Compound & Space group & Case & Functional & Remark & Result \\
\hline
BaPb3 & R-3m, No. 166 & (0001) surface, 22.6 Å film & LDA & - & vacuum work function 3.42 eV \\
orthorhombic ruthenium diboride & - & (100) surface, 5.7 Å film & rVV10 & - & vacuum work function 5.22 eV \\
Pt3Se4S2 & - & two-dimensional crystal & PW91 & - & E_vac − E_CBM 4.48 eV \\
Hf2CN & P4/mmm, No. 123 & - & PBEsol & - & length of lattice vector a 3.217 angstrom; c 4.547 angstrom \\
sodium perrhenate (NaReO4) & C2/c, No. 15 & neutral Na vacancy, 24-atom cell & PBEsol & doubtful: it relaxed to a cell whose proportions differ from the given one's by over 8% & net spin magnetisation per cell 0.999 Bohr magnetons; largest local spin magnetic moment μ_spin 0.073 Bohr magnetons \\
Pb3CdSe2Te2 & R-3m, No. 166 & neutral antisite Te on the Se sublattice, 32-atom cell, from the pure elements & PET-MAD-S 1.6 (machine-learned potential) & - & E_f 0.42 eV \\
auric sulfide (Au2S3) & Fdd2, No. 43 & (010) surface, 7.1 Å film & MACE-MPA-0 (machine-learned potential) & - & surface energy γ 0.38 J m⁻² \\
tetragonal strontium disilicide & - & Sr-site La, 1 in 10 & r²SCAN & - & substitution energy E_sub -1.06 eV \\
BiInSb2Te6 & Cm & - & PET-OMAD-S (machine-learned potential) & doubtful: it includes the strain energy of another functional's geometry & ΔE_f -0.19 eV per atom \\
MgZn2Cd3O6 & Cm, No. 8 & - & PBEsol & - & theoretical density 5.868 g/cc; nearest-neighbor distance averaged over all atoms 2.022 angstrom; length of lattice vector a 5.951 angstrom; b 10.30 angstrom; c 5.434 angstrom; lattice angle β of the conventional cell 90.03 deg \\
Ge6Si & C2/m & neutral Ge-on-Si antisite, 56-atom cell, Si-rich & PBE & doubtful & E_f -0.10 eV \\
InAlO3 & R32, No. 155 & In-site Pb, 1 in 8 & RPBE & doubtful: it includes the strain energy of another functional's geometry & substitution energy E_sub 2.62 eV \\